Calculated properties

Q: What does PBEsol give for the (110) surface of AgSn4Se5 (space group I4/m) (13.0 Å film)?
A: The calculated band gap is 0.00 eV.